Simulation summary

When Hf2Mo in P-3m1 is calculated with r²SCAN, the density of states within about 0.2 eV of the Fermi level is 1.091 states/eV per atom, the Drude plasma energy (mean over directions) is 4.096 eV, the Drude plasma energy (in the basal plane) is 3.946 eV, the Drude plasma energy (along c) is 4.380 eV, the resistivity times mean free path, ρλ (mean over directions) is 10.69 10⁻¹⁶ Ω m² and the resistivity times mean free path, ρλ (in the basal plane) is 11.34 10⁻¹⁶ Ω m².

We ran PBEsol on LaPdSi in I41md (+2.25% axial strain in the [110] direction) and found that its density of states within about 0.2 eV of the Fermi level is 0.638 states/eV per atom, its energy relative to the unstrained cell is 2.947 meV/atom and its uniaxial stress, positive in tension is 1.958 GPa.

When Y2ZnGa in Amm2 is calculated with vdW-DF-cx, the density of states within about 0.2 eV of the Fermi level is 1.052 states/eV per atom and the mean Fermi velocity is 2.560 10⁵ m/s.

We ran r²SCAN on Sc3Au2Cu in P4/mmm and found that its density of states within about 0.2 eV of the Fermi level is 0.638 states/eV per atom, its Drude plasma energy (mean over directions) is 5.249 eV, its Drude plasma energy (in the basal plane) is 5.544 eV, its Drude plasma energy (along c) is 4.603 eV, its resistivity times mean free path, ρλ (mean over directions) is 10.61 10⁻¹⁶ Ω m² and its resistivity times mean free path, ρλ (in the basal plane) is 9.371 10⁻¹⁶ Ω m².

When TiZrAg in I4mm is calculated with optPBE-vdW, the density of states within about 0.2 eV of the Fermi level is 0.801 states/eV per atom and the mean Fermi velocity is 3.056 10⁵ m/s.

We ran PBEsol on ScNbRuFe in F-43m and found that its density of states within about 0.2 eV of the Fermi level is 0.260 states/eV per atom, its mean Fermi velocity is 3.245 10⁵ m/s, its shear modulus (Hill average) is 87.96 GPa, its Young's modulus (Hill average) is 230.1 GPa, its elastic constant C11 is 364.1 GPa and its elastic constant C12 is 117.5 GPa.

When Zr4AgZn in P4/mmm is calculated with PBEsol, the density of states within about 0.2 eV of the Fermi level is 0.840 states/eV per atom, the shear modulus (Hill average) is 37.51 GPa, the Young's modulus (Hill average) is 101.0 GPa, the elastic constant C11 is 156.5 GPa, the elastic constant C12 is 67.18 GPa and the elastic constant C13 is 103.8 GPa.

When Ti3Ru2Ga in P4/mmm (at the lattice parameters of Ti3Fe2Ga) is calculated with AM05, the density of states within about 0.2 eV of the Fermi level is 0.436 states/eV per atom.

We ran r²SCAN on ZrWO4 in Cmmm and found that its density of states within about 0.2 eV of the Fermi level is 0.752 states/eV per atom.

When Zr2Al in I4/mcm (+4.5% axial strain in the [100] direction) is calculated with M11-L, the density of states within about 0.2 eV of the Fermi level is 1.086 states/eV per atom.

We ran r²SCAN on FeSi in Pm-3m ((111) biaxial strain, ε = +1%) and found that its density of states within about 0.2 eV of the Fermi level is 0.274 states/eV per atom, its mean Fermi velocity is 1.510 10⁵ m/s, its energy relative to the unstrained cell is 2.472 meV/atom and its mean in-plane stress, positive in tension is 3.858 GPa.

We ran AM05 on GeSi8C in R3m and found that its density of states within about 0.2 eV of the Fermi level is 0.080 states/eV per atom.

We ran PBEsol on ErSeF in P4/nmm and found that its density of states within about 0.2 eV of the Fermi level is 2.255 states/eV per atom, its spin polarisation near the Fermi level is -86.57 % and its largest spin moment on one atom is 2.652 μB.

We ran r²SCAN+SOC on V5Au in Cmmm and found that its density of states within about 0.2 eV of the Fermi level is 0.874 states/eV per atom.

We ran PBEsol on VGeO4 in I-4 (-2% axial strain in the [001] direction) and found that its density of states within about 0.2 eV of the Fermi level is 0.459 states/eV per atom, its spin polarisation near the Fermi level is 99.97 %, its largest spin moment on one atom is 0.738 μB, its energy relative to the unstrained cell is 0.912 meV/atom and its uniaxial stress, positive in tension is -0.664 GPa.

When ZrPdCu in I4mm is calculated with optPBE-vdW, the density of states within about 0.2 eV of the Fermi level is 0.531 states/eV per atom and the mean Fermi velocity is 4.061 10⁵ m/s.